{"compound": "amorphous gallium zinc oxide with an atomic Ga:Zn ratio of 1:5", "system": "Ga atom (bonded to 4 O; 2.46 Å from the defect) at interstitial H (charge +1; as a hydroxyl; nearest metals Zn at 2.4 Å, Ga at 2.5 Å, Zn at 2.6 Å, Ga at 2.6 Å and Zn at 2.8 Å)", "method": "r2SCAN", "remark": "not checked against measurements; a learned potential made the glass; without the cell's charged background, about 0.2 eV higher per unit of positive charge; with the core hole its sign may differ", "ΔEB(Ga 1s, initial state) with respect to the pristine-film Ga average [eV]": 0.19, "initial-state Ga 1s core-level shift (CLS) from the same atom's binding energy in the pristine structure [eV]": 0.48}
{"compound": "amorphous indium gallium zinc oxide with an atomic ratio of In:Ga:Zn = 1:4:1", "system": "Ga atom (bonded to 5 O; 3.61 Å from the defect) at interstitial H (charge -1; as H on metal; nearest metals Ga at 1.5 Å, Ga at 2.6 Å, Ga at 2.6 Å, In at 2.9 Å and Zn at 3.2 Å)", "method": "r2SCAN", "remark": "not checked against measurements; a learned potential made the glass; usually not the lowest form at this charge; includes a lasting rearrangement of the glass; without the cell's charged background, about 0.2 eV higher per unit of positive charge; with the core hole its sign may differ", "ΔEB(Ga 1s, initial state) with respect to the pristine-film Ga average [eV]": -0.05, "initial-state Ga 1s core-level shift (CLS) from the same atom's binding energy in the pristine structure [eV]": 0.12}
{"compound": "amorphous indium gallium oxide with an atomic In:Ga ratio of 1:5", "system": "Ga atom (bonded to 5 O; 3.76 Å from the defect) at an O vacancy holding one H (charge -1; as H on metal; the missing O was bonded to 3 Ga; nearest metals Ga at 1.7 Å, Ga at 1.8 Å, Ga at 2.2 Å, In at 3.2 Å and Ga at 3.4 Å)", "method": "r2SCAN", "remark": "not checked against measurements; a learned potential made the glass; metals trap two of the electrons, and in HSE06 such forms are almost never as stable as charge +1; without the cell's charged background, about 0.2 eV higher per unit of positive charge; with the core hole its sign may differ", "ΔEB(Ga 1s, initial state) with respect to the pristine-film Ga average [eV]": -0.31, "initial-state Ga 1s core-level shift (CLS) from the same atom's binding energy in the pristine structure [eV]": -0.09}
{"compound": "amorphous gallium zinc oxide with an atomic Ga:Zn ratio of 2:1", "system": "Ga atom (bonded to 4 O; to 5 O without the defect; 2.46 Å from the defect) at an O vacancy (charge +2; the missing O was bonded to 3 Ga; nearest metals Ga at 1.7 Å, Ga at 1.9 Å, Ga at 2.5 Å, Ga at 3.3 Å and Zn at 3.3 Å)", "method": "r2SCAN", "remark": "not checked against measurements; a learned potential made the glass; includes a lasting rearrangement of the glass; without the cell's charged background, about 0.2 eV higher per unit of positive charge; with the core hole its sign may differ", "ΔEB(Ga 1s, initial state) with respect to the pristine-film Ga average [eV]": 0.37, "initial-state Ga 1s core-level shift (CLS) from the same atom's binding energy in the pristine structure [eV]": 0.56}
{"compound": "amorphous In-Ga oxide (In:Ga = 1:2)", "system": "Ga atom (bonded to 4 O; to 6 O without the defect; 2.44 Å from the defect) at an O vacancy holding one H (charge -1; as H on metal; the missing O was bonded to 3 Ga; nearest metals Ga at 1.9 Å, Ga at 2.1 Å, Ga at 2.4 Å, Ga at 2.7 Å and Ga at 3.4 Å)", "method": "r2SCAN", "remark": "not checked against measurements; a learned potential made the glass; it may ionize in a larger cell; metals trap two of the electrons, and in HSE06 such forms are almost never as stable as charge +1; without the cell's charged background, about 0.2 eV higher per unit of positive charge; with the core hole its sign may differ", "ΔEB(Ga 1s, initial state) with respect to the pristine-film Ga average [eV]": 0.57, "initial-state Ga 1s core-level shift (CLS) from the same atom's binding energy in the pristine structure [eV]": 0.50}
{"compound": "Ga2O3 (amorphous)", "system": "Ga atom (bonded to 4 O; 3.43 Å from the defect) at an O vacancy holding one H (charge -1; as H on metal; the missing O was bonded to 3 Ga; nearest metals Ga at 1.4 Å, Ga at 1.7 Å, Ga at 2.1 Å, Ga at 3.1 Å and Ga at 3.5 Å)", "method": "r2SCAN", "remark": "not checked against measurements; a learned potential made the glass; metals trap two of the electrons; without the cell's charged background, about 0.2 eV higher per unit of positive charge; with the core hole its sign may differ", "ΔEB(Ga 1s, initial state) with respect to the pristine-film Ga average [eV]": -0.35, "initial-state Ga 1s core-level shift (CLS) from the same atom's binding energy in the pristine structure [eV]": -0.16}
{"compound": "amorphous Ga-Zn oxide (Ga:Zn = 5:1)", "system": "Ga atom (bonded to 4 O; 2.71 Å from the defect) at an O vacancy holding two H (charge 0; as two H on metals; the missing O was bonded to 3 Ga; nearest metals Ga at 1.7 Å, Ga at 1.9 Å, Ga at 2.1 Å, Zn at 2.9 Å and Ga at 3.0 Å)", "method": "r2SCAN", "remark": "not checked against measurements; a learned potential made the glass; with the core hole its sign may differ", "ΔEB(Ga 1s, initial state) with respect to the pristine-film Ga average [eV]": -0.14, "initial-state Ga 1s core-level shift (CLS) from the same atom's binding energy in the pristine structure [eV]": 0.04}
{"compound": "amorphous indium gallium oxide with an atomic In:Ga ratio of 1:1", "system": "Ga atom (bonded to 4 O; 3.61 Å from the defect) at an O vacancy with one H 3.4 Å away (charge -1; as H on metal; the missing O was bonded to 3 In and 1 Ga; the metals nearest to the vacant site are In at 1.5 Å, In at 2.0 Å, Ga at 2.2 Å, In at 3.3 Å and Ga at 3.6 Å)", "method": "r2SCAN", "remark": "not checked against measurements; a learned potential made the glass; metals trap two of the electrons, and in HSE06 such forms are almost never as stable as charge +1; without the cell's charged background, about 0.2 eV higher per unit of positive charge; with the core hole its sign may differ", "ΔEB(Ga 1s, initial state) with respect to the pristine-film Ga average [eV]": 0.10, "initial-state Ga 1s core-level shift (CLS) from the same atom's binding energy in the pristine structure [eV]": 0.09}